vacancy-compensated C-doped Hf0.5Zr0.5O2 (monoclinic, P21/c) with 1.56% C on anion sites and 1.56% vacancies on O sites (stress-free, one quasi-random Hf16Zr16CO62 cell) was studied in r2SCAN+rVV10 (remark: not checked against measurements), where its tr(ε∞)/3 equals 4.84. Within PBEsol, tetragonal HfO2 (P42/nmc) with cation sites 3.12% occupied by Mg and O sites 1.56% vacant for compensation and 1.56% vacant uncompensated (stress-free, one quasi-random Hf31MgO62 cell) (remark: not checked against measurements; the tetragonal cell is distorted, and is tetragonal only on average; the cell is held, and may deform if free) is found to have a tr(ε∞)/3 of 5.30. monoclinic (P21/c) ZrO2 with Se on 3.12% of the anion sites (stress-free, Zr32O62Se2 cell) was studied in HSE06 (remark: not checked against measurements), where its tr(ε∞)/3 equals 4.81. Ge-doped m-Hf0.75Zr0.25O2 (P21/c), 3.12 cat% Ge (stress-free, one quasi-random Hf23Zr8GeO64 cell) was studied in r²SCAN (remark: not checked against measurements), where its tr(ε∞)/3 equals 4.62.